At the r2SCAN meta-GGA level, AlPbRe [P4/nmm] shows an average volume per atom of 19.4 Å^3/atom.
According to PBE0, Cu₂NiO₄Si [P2/m] has a calculated VBM–CBM gap of 3.76 eV.